Simulation summary

At the G0W0@r²SCAN (with r²SCAN's spin-orbit coupling added) level, CaPb2TeO6 [R-3] shows a minimum vertical band gap from one-shot GW with spin-orbit coupling of 4.54 eV and a calculated minimum direct gap minus fundamental gap from G0W0 with spin-orbit coupling of 0.00 eV.